First-principles data

Calculations on HfTi5Zr2O2 in I4/mmm with HSE (remark: doubtful: it includes the strain energy of another functional's geometry) yield an energy of mixing from Hf3ZrO and Ti3ZrO in the Pm-3m structure of 13.89 meV/atom.